Computed values

Crystal; Case; Functional; Remark; Quadrupole coupling C_Q of ¹⁷O [MHz]; Field-gradient asymmetry η
amorphous InGaZnO4 (a-InGaZnO4); "O atom (bonded to 1 In, 1 Ga and 1 Zn; 2.44 Å from the defect) at an O vacancy holding two H (charge 0; as two H on metals; the missing O was bonded to 1 In, 1 Ga and 1 Zn; nearest metals Ga at 1.9 Å, Zn at 2.3 Å, In at 2.5 Å, Ga at 2.8 Å and Ga at 3.1 Å)"; DFT-r2SCAN; "such values missed their lab check; a learned potential made the glass; includes a lasting rearrangement of the glass"; 4.93; 0.45